Calculated properties

With HSE06, we obtain for rhombohedral TaV2S6 (space group R-3) a calculated bandgap of 0.00 eV.

With vdW-DF2, we obtain for cubic HfIrAl (space group F-43m) an atomic volume of 20.8 Å3/atom.

Calculations on monoclinic ordered Sc0.5Al0.5N (space group C2/m) (-1% strain applied along the [100] axis) with r2SCAN yield a unit-cell edge length a of 9.964 Å, a cell length b of 3.034 Å, a length of lattice vector c of 5.304 Å, a ρ_calc of 4.196 g/cm³, a mean NN distance of 2.092 Å and a shortest Sc nearest-neighbour distance of 2.136 Å.

With r2SCAN, we obtain for tetragonal CsRb2TaSe4 (space group I-42m) an atomic volume of 38.1 Å3/atom.

Calculations on cubic LaPdP (space group F-43m) with PBEsol (remark: without LO-TO splitting) yield a highest phonon wavenumber at q = 0 (without LO–TO splitting) of 197 cm^-1.

Calculations on Rh2In3 (space group P-3m1) with PET-OMat-S (machine-learned potential) yield a lowest optical phonon frequency at Γ (imaginary shown as negative) of 100.9 cm^-1.

Calculations on Mg3BN3 (space group P4/mmm) (-3% biaxial strain in the (001) plane) with LDA yield a calculated bandgap of 0.49 eV.

Calculations on trigonal ordered KSe0.75S0.25 (space group P3m1) with PBEsol yield an elastic Debye temperature θD of 192.0 K.

Calculations on rhombohedral Pb2SbBr (space group R-3m) with mBEEF yield an atomic volume of 34.0 Å3/atom.

With LDA, we obtain for rhombohedral ordered Sc0.5Ga0.125Al0.375N (space group R3m) (remark: doubtful: it includes the strain energy of another functional's geometry) a formation energy from the elements of -1.74 eV atom⁻¹.

With PBEsol, we obtain for trigonal Ga2Al2N3Sb (space group P3m1) (5 GPa) (remark: without LO-TO splitting) a highest phonon wavenumber at q = 0 (without LO–TO splitting) of 739 cm^-1.

Calculations on tetragonal Na2HgO2 (space group I4/mmm) (-0.5% strain applied along the [100] axis) with B3LYP yield a calculated bandgap of 3.35 eV.